DFT results

WC (space group P-6m2, #187), Hf dissolved, rich limits from the elemental reference phases or the onset of spontaneous vacancy formation, neglecting secondary compound phases
functional: PBEsol on r2SCAN geometries
remark: the same calculation in r2SCAN missed its lab check; may not be converged with the cell's size; this route is in doubt
equilibrium activation energy of diffusion by W vacancies, from its most stable site (W-rich): 10.20 eV
equilibrium activation energy of diffusion by W vacancies, from its most stable site (C-rich): 9.71 eV